At the r²SCAN level, the 119Sn nuclear gamma resonance (NGR) spectrum of barium iron tin oxide (Ba₃Fe₂SnO₉) [#164] shows an isomer shift against CaSnO3 or SnO2 (Sn) of 0.19 mm/s, a quadrupole splitting (Sn) of 0.04 mm/s, a field gradient Vzz (Sn) of -0.48 ×10²¹ V/m² and a field gradient's asymmetry (Sn) of 0.00. According to r²SCAN, the 119Sn nuclear gamma resonance (NGR) spectrum of copper cobalt tin selenide [#121] has an isomer shift against CaSnO3 or SnO2 (Sn) of 1.99 mm/s, a quadrupole splitting (Sn) of -0.12 mm/s, a field gradient Vzz (Sn) of 1.49 ×10²¹ V/m² and a field gradient's asymmetry (Sn) of 0.06. At the r²SCAN level, the 119Sn nuclear gamma resonance (NGR) spectrum of half-Heusler hafnium nickel tin shows an isomer shift against CaSnO3 or SnO2 (Sn) of 1.45 mm/s and a quadrupole splitting (Sn) of 0.00 mm/s. According to r²SCAN, the 119Sn nuclear gamma resonance (NGR) spectrum of intermetallic Sr₂Ga₃Sn [#69] has an isomer shift against CaSnO3 or SnO2 (Sn) of 1.78 mm/s, a quadrupole splitting (Sn) of 0.65 mm/s, a field gradient Vzz (Sn) of -7.78 ×10²¹ V/m² and a field gradient's asymmetry (Sn) of 0.10. At the r²SCAN level, the 119Sn nuclear gamma resonance (NGR) spectrum of intermetallic Ti₆GaSn₂ [#189] shows an isomer shift against CaSnO3 or SnO2 (Sn) of 1.73 mm/s, a quadrupole splitting (Sn) of -1.13 mm/s, a field gradient Vzz (Sn) of 13.6 ×10²¹ V/m² and a field gradient's asymmetry (Sn) of 0.03. At the r²SCAN+rVV10 level, the 119Sn nuclear gamma resonance (NGR) spectrum of potassium tin arsenide (K₃SnAs₃) [#8] shows an isomer shift against CaSnO3 or SnO2 (Sn) of 2.31 mm/s, a quadrupole splitting (Sn) of 1.58 mm/s, a field gradient Vzz (Sn) of -18.6 ×10²¹ V/m² and a field gradient's asymmetry (Sn) of 0.41. At the r²SCAN level, the 119Sn Mössbauer spectrum of Zn12Sn [I4/mmm] shows an isomer shift against CaSnO3 or SnO2 (Sn) of 3.35 mm/s, a quadrupole splitting (Sn) of 0.13 mm/s, a field gradient Vzz (Sn) of -1.52 ×10²¹ V/m² and a field gradient's asymmetry (Sn) of 0.00. At the r²SCAN level, the 119Sn nuclear gamma resonance (NGR) spectrum of chromium tin selenide (Cr₃Sn₂Se₆) [#12] shows an isomer shift against CaSnO3 or SnO2 (Sn) of 3.68 mm/s, a quadrupole splitting (Sn) of 0.28 mm/s, a field gradient Vzz (Sn) of -3.37 ×10²¹ V/m² and a field gradient's asymmetry (Sn) of 0.29. At the r²SCAN+rVV10 level, the 119Sn nuclear gamma resonance (NGR) spectrum of sodium tin arsenide (NaSn₂As₂) [#166] shows an isomer shift against CaSnO3 or SnO2 (Sn) of 2.28 mm/s, a quadrupole splitting (Sn) of 0.38 mm/s, a field gradient Vzz (Sn) of -4.61 ×10²¹ V/m² and a field gradient's asymmetry (Sn) of 0.00. At the r²SCAN level, the 119Sn Mössbauer spectrum of Y2Co2SnC [Immm] shows an isomer shift against CaSnO3 or SnO2 (Sn) of 1.58 mm/s, a quadrupole splitting (Sn) of 1.71 mm/s, a field gradient Vzz (Sn) of -20.0 ×10²¹ V/m² and a field gradient's asymmetry (Sn) of 0.45. According to r²SCAN, the 119Sn Mössbauer spectrum of Y2Pt4Al3Sn [P-4m2] has an isomer shift against CaSnO3 or SnO2 (Sn) of 1.41 mm/s, a quadrupole splitting (Sn) of 0.19 mm/s, a field gradient Vzz (Sn) of -2.27 ×10²¹ V/m² and a field gradient's asymmetry (Sn) of 0.00. At the r²SCAN+rVV10 level, the 119Sn nuclear gamma resonance (NGR) spectrum of aluminum tin selenide (AlSnSe) [#166] shows an isomer shift against CaSnO3 or SnO2 (Sn) of 1.85 mm/s, a quadrupole splitting (Sn) of 0.26 mm/s, a field gradient Vzz (Sn) of -3.10 ×10²¹ V/m² and a field gradient's asymmetry (Sn) of 0.00.